1. gaseous CuHF, name: fluorohydridocopper: binary-encounter-Bethe (BEB) theory on G0W0 levels//ωB97X-D3(BJ) (remark: not checked against measurements) electron-impact ionization rate coefficient (Maxwellian electrons, kT = 2 eV) 4.6e-17 m³/s, electron-impact ionization rate coefficient (Maxwellian electrons, kT = 3 eV) 5.3e-16 m³/s, electron-impact ionization rate coefficient (Maxwellian electrons, kT = 5 eV) 4.4e-15 m³/s, electron-impact ionization rate coefficient (Maxwellian electrons, kT = 10 eV) 2.7e-14 m³/s
2. clean Mo(110) surface, band of the in-plane vibration of H bonded to three Mo (the lower in wavenumber of 2 such; one mode per cell) at the reacting site after the step aniline → NHPh* + H* (aniline dissociates at a bond to H), 1.1 nm² supercell: rev-vdW-DF2 (remark: such values missed their lab check in r2SCAN+rVV10; the product may have lower forms) harmonic wavenumber 754 cm-1
3. bare (0001)-oriented α-Al2O3 surface, etch step *AlBr + *O + HBr(g) → *AlBr-Br + *O-H (HBr splitting its H-Br bond; once the site has reacted with 1 HBr), 1.37 nm² supercell: HSE06-D3(BJ)//r2SCAN+rVV10 calculated gap of the thin slab with its surface states (before the step) 5.66 eV, highest occupied level of the slab (before the step, relative to vacuum) -7.54 eV, lowest unoccupied level of the slab (before the step, relative to vacuum) -1.89 eV
4. diffusion of the interstitial O along the coherent interface of C54 TiSi2(001) with O-terminated α-quartz SiO2(0001), matched at 1:1 surface cells, rotated by 0.1°, SiO2 strained by -2.9% and -3.4%, with a the shortest axis and c the longest: PBEsol (remark: the same calculation in r2SCAN missed its lab check; an idealized interface) segregation energy from the same defect in bulk TiSi2 (negative if bound) -2.67 eV
5. amorphous In-Zn oxide (In:Zn = 1:2), In atom (bonded to 6 O at 2.07 to 2.33 Å), defect-free, quenched sample 3: r2SCAN (remark: such values missed their lab check, which had only other elements; a learned potential made the glass) quadrupole coupling C_Q of ¹¹⁵In 216 MHz, field-gradient asymmetry η 0.57
6. bare Ir(111), ordered monolayer of the amine C8H19N (R-NH2 → RNH2*, R = octyl), 3.93 molecules per nm², 1 per cell: rev-vdW-DF2 (remark: this kind of calculation missed its lab check) monolayer thickness (from the uncoated surface's top atom to the molecules', not counting H) 8.9 Å
7. Q³ α-cristobalite SiO2(101) surface (4.9 SiOH nm⁻²), band of the rock of CH3 bonded to N (the 3rd highest in wavenumber of 4 such; 2 modes per cell) at the reacting site after the step O-H* + SiMe2(NMe2)2 → O-SiMe(NMe2)2* + CH4, 1.6 nm² supercell: PBEsol (remark: not checked against measurements; the product may have lower forms) infrared intensity (per cell, field normal to the surface) 1.2 km/mol
8. am-In2O3, In atom (bonded to 5 O; to 6 O without the defect; 2.14 Å from the defect) at an O vacancy (charge +2; the missing O was bonded to 4 In; nearest metals In at 2.1 Å, In at 2.1 Å, In at 2.6 Å, In at 3.0 Å and In at 3.5 Å): LAK on r2SCAN geometries (remark: such values missed their lab check, which had only other elements; a learned potential made the glass) quadrupole coupling C_Q of ¹¹⁵In 201 MHz